Q: What does r2SCAN+rVV10 give for C18H20MnN4O6S2 (space group P-1)?
A: The n(N 2p) per atom summed over filled states is 3.1, the band center ε_2p − E$_{VBM}$ of occupied N states is -5.64 eV, the n(H 1s) per atom summed over filled states is 0.6, the band center ε_1s − E$_{VBM}$ of occupied H states is -7.29 eV, the n(Mn 3d) per atom summed over filled states is 5.2 and the band center ε_3d − E$_{VBM}$ of occupied Mn states is -1.88 eV.

Q: What does r²SCAN give for SrMn4S8 (space group R-3m)?
A: The n(Mn 3d) per atom summed over filled states is 5.2, the normalized first moment of the occupied Mn 3d projected density of states about E$_{F}$ is -3.89 eV, the n(S 3p) per atom summed over filled states is 4.8 and the normalized first moment of the occupied S 3p projected density of states about E$_{F}$ is -3.64 eV.

Q: What does r2SCAN+rVV10 give for Cs$_{6}$H$_{3}$IBr$_{2}$ (space group C2/m)?
A: The n(Cs 5p) per atom summed over filled states is 6.0, the band center ε_5p − E$_{VBM}$ of occupied Cs states is -8.01 eV, the n(H 1s) per atom summed over filled states is 1.6, the band center ε_1s − E$_{VBM}$ of occupied H states is -0.10 eV, the n(I 5p) per atom summed over filled states is 5.7 and the band center ε_5p − E$_{VBM}$ of occupied I states is -1.52 eV.

Q: What does r²SCAN give for PdGeSe (space group Pca2$_{1}$)?
A: The n(Se 4p) per atom summed over filled states is 4.4 and the normalized first moment of the occupied Se 4p projected density of states about E$_{F}$ is -3.33 eV.

Task: estimate the r2SCAN+rVV10 result for RuHBrCl$_{6}$ (space group C2).
Answer: n(Cl 3p) per atom summed over filled states 5.2 and band center ε_3p − E$_{VBM}$ of occupied Cl states -2.96 eV

Q: What does r²SCAN give for Hf$_{2}$NbGe (space group P4/mmm)?
A: The n(Ge 4p) per atom summed over filled states is 3.0 and the normalized first moment of the occupied Ge 4p projected density of states about E$_{F}$ is -2.92 eV.

Q: What does r²SCAN give for IrPdZnSn (space group I-4m2)?
A: The n(Sn 5s) per atom summed over filled states is 1.4, the normalized first moment of the occupied Sn 5s projected density of states about E$_{F}$ is -9.00 eV, the n(Sn 5p) per atom summed over filled states is 2.9 and the normalized first moment of the occupied Sn 5p projected density of states about E$_{F}$ is -4.85 eV.

Task: estimate the r²SCAN result for ordered Cs$_{0.875}$Na$_{0.125}$Si (space group Pa$\bar{3}$).
Answer: n(Cs 5p) per atom summed over filled states 5.9, band center ε_5p − E$_{VBM}$ of occupied Cs states -9.33 eV, n(Si 3p) per atom summed over filled states 3.1 and band center ε_3p − E$_{VBM}$ of occupied Si states -1.36 eV

Task: estimate the r²SCAN result for Ca2NiRh3Ge4 (space group P-4m2).
Answer: n(Ge 4p) per atom summed over filled states 3.0 and normalized first moment of the occupied Ge 4p projected density of states about E$_{F}$ -3.58 eV

Q: What does r²SCAN give for ZrZnGe (space group I4/mmm)?
A: The n(Ge 4p) per atom summed over filled states is 3.3 and the normalized first moment of the occupied Ge 4p projected density of states about E$_{F}$ is -3.60 eV.

Q: What does r²SCAN give for MgFeP (space group Pnma)?
A: The n(Fe 3d) per atom summed over filled states is 6.9, the normalized first moment of the occupied Fe 3d projected density of states about E$_{F}$ is -2.80 eV, the n(P 3p) per atom summed over filled states is 4.5 and the normalized first moment of the occupied P 3p projected density of states about E$_{F}$ is -4.46 eV.

Q: What does r²SCAN give for Ce$_{3}$UN$_{6}$ (space group R$\bar{3}$)?
A: The n(Ce 5d) per atom summed over filled states is 1.7, the band center ε_5d − E$_{VBM}$ of occupied Ce states is -2.27 eV, the n(Ce 4f) per atom summed over filled states is 0.9, the band center ε_4f − E$_{VBM}$ of occupied Ce states is -0.88 eV, the n(U 6d) per atom summed over filled states is 2.0 and the band center ε_6d − E$_{VBM}$ of occupied U states is -2.58 eV.

Task: estimate the r2SCAN+rVV10 result for GdSbTe$_{3}$ (space group R3m).
Answer: n(Gd 5d) per atom summed over filled states 2.0, n(Gd 4f) per atom summed over filled states 7.1, band center ε_4f − E$_{VBM}$ of occupied Gd states -5.24 eV, n(Sb 5s) per atom summed over filled states 1.9, band center ε_5s − E$_{VBM}$ of occupied Sb states -8.95 eV and n(Sb 5p) per atom summed over filled states 2.7

Q: What does r²SCAN give for Ni5PtAl2 (space group Pbam)?
A: The n(Ni 3d) per atom summed over filled states is 8.8, the normalized first moment of the occupied Ni 3d projected density of states about E$_{F}$ is -1.97 eV, the n(Pt 5d) per atom summed over filled states is 9.0, the normalized first moment of the occupied Pt 5d projected density of states about E$_{F}$ is -4.19 eV, the n(Al 3p) per atom summed over filled states is 2.3 and the normalized first moment of the occupied Al 3p projected density of states about E$_{F}$ is -4.49 eV.

Q: What does r²SCAN give for V$_{4}$GeC$_{2}$ (space group R$\bar{3}$m)?
A: The n(V 3d) per atom summed over filled states is 3.9, the normalized first moment of the occupied V 3d projected density of states about E$_{F}$ is -2.48 eV, the n(Ge 4s) per atom summed over filled states is 1.5, the normalized first moment of the occupied Ge 4s projected density of states about E$_{F}$ is -9.00 eV, the n(Ge 4p) per atom summed over filled states is 2.8 and the normalized first moment of the occupied Ge 4p projected density of states about E$_{F}$ is -3.97 eV.

Task: estimate the r²SCAN result for MoPt$_{2}$Ag (space group P4/mmm).
Answer: n(Mo 4d) per atom summed over filled states 5.1, normalized first moment of the occupied Mo 4d projected density of states about E$_{F}$ -3.13 eV, n(Pt 5d) per atom summed over filled states 8.9, normalized first moment of the occupied Pt 5d projected density of states about E$_{F}$ -3.70 eV, n(Ag 4d) per atom summed over filled states 9.8 and normalized first moment of the occupied Ag 4d projected density of states about E$_{F}$ -4.41 eV

Q: What does r2SCAN+rVV10 give for K2PbCeS4 (space group P2/m)?
A: The n(Ce 4f) per atom summed over filled states is 1.0, the band center ε_4f − E$_{VBM}$ of occupied Ce states is -1.20 eV, the n(S 3p) per atom summed over filled states is 4.8 and the band center ε_3p − E$_{VBM}$ of occupied S states is -1.88 eV.

Q: What does r²SCAN give for KTlHgF$_{6}$ (space group P312)?
A: The n(K 3p) per atom summed over filled states is 6.0, the band center ε_3p − E$_{VBM}$ of occupied K states is -9.68 eV, the n(Tl 6s) per atom summed over filled states is 0.6, the band center ε_6s − E$_{VBM}$ of occupied Tl states is -4.91 eV, the n(Tl 6p) per atom summed over filled states is 0.5 and the band center ε_6p − E$_{VBM}$ of occupied Tl states is -2.70 eV.

Q: What does r²SCAN give for ordered SrSn$_{0.25}$Si$_{0.75}$ (space group Pmm2)?
A: The n(Sn 5s) per atom summed over filled states is 1.5, the normalized first moment of the occupied Sn 5s projected density of states about E$_{F}$ is -7.64 eV, the n(Sn 5p) per atom summed over filled states is 3.6, the normalized first moment of the occupied Sn 5p projected density of states about E$_{F}$ is -2.40 eV, the n(Si 3p) per atom summed over filled states is 3.6 and the normalized first moment of the occupied Si 3p projected density of states about E$_{F}$ is -2.41 eV.

Q: What does r²SCAN give for HfNbMn (space group Imma)?
A: The n(Hf 5d) per atom summed over filled states is 3.0, the normalized first moment of the occupied Hf 5d projected density of states about E$_{F}$ is -1.56 eV, the n(Nb 4d) per atom summed over filled states is 4.5, the normalized first moment of the occupied Nb 4d projected density of states about E$_{F}$ is -1.88 eV, the n(Mn 3d) per atom summed over filled states is 5.6 and the normalized first moment of the occupied Mn 3d projected density of states about E$_{F}$ is -2.53 eV.

Q: What does r²SCAN give for ordered RuGa$_{0.5}$Al$_{0.5}$ (space group P4/mmm)?
A: The n(Ru 4d) per atom summed over filled states is 7.5, the normalized first moment of the occupied Ru 4d projected density of states about E$_{F}$ is -2.10 eV, the n(Ga 4s) per atom summed over filled states is 0.9, the normalized first moment of the occupied Ga 4s projected density of states about E$_{F}$ is -7.47 eV, the n(Ga 4p) per atom summed over filled states is 2.0 and the normalized first moment of the occupied Ga 4p projected density of states about E$_{F}$ is -3.92 eV.

Task: estimate the r2SCAN+rVV10 result for Ba3BiO (space group Pm-3m).
Answer: n(Ba 5p) per atom summed over filled states 5.9, normalized first moment of the occupied Ba 5p projected density of states about E$_{F}$ -14.74 eV, n(Bi 6s) per atom summed over filled states 1.8, normalized first moment of the occupied Bi 6s projected density of states about E$_{F}$ -11.02 eV, n(Bi 6p) per atom summed over filled states 4.7 and normalized first moment of the occupied Bi 6p projected density of states about E$_{F}$ -2.62 eV

Q: What does r²SCAN give for Sr2YPt4Zn3 (space group P-4m2)?
A: The n(Y 4d) per atom summed over filled states is 2.3, the normalized first moment of the occupied Y 4d projected density of states about E$_{F}$ is -2.80 eV, the n(Pt 5d) per atom summed over filled states is 9.3, the normalized first moment of the occupied Pt 5d projected density of states about E$_{F}$ is -3.17 eV, the n(Zn 3d) per atom summed over filled states is 10 and the normalized first moment of the occupied Zn 3d projected density of states about E$_{F}$ is -7.26 eV.

Task: estimate the r²SCAN result for Y$_{3}$PtAl$_{3}$Si$_{2}$ (space group P$\bar{6}$2m).
Answer: n(Y 4d) per atom summed over filled states 2.2, normalized first moment of the occupied Y 4d projected density of states about E$_{F}$ -2.88 eV, n(Pt 5d) per atom summed over filled states 8.9, normalized first moment of the occupied Pt 5d projected density of states about E$_{F}$ -4.53 eV, n(Al 3p) per atom summed over filled states 2.2 and normalized first moment of the occupied Al 3p projected density of states about E$_{F}$ -3.89 eV